DFT results

HSE run on quartz (SiO2) [P3221], carbon at an interstitial site, charge -1, spin 1/2, about C1 symmetry, nucleus: O with 2 Si at 1.60 to 1.63 Å, 2.83 Å from the atom with the most spin finished: spin-up minus spin-down p occupation in the atom's PAW sphere = 0.008 electrons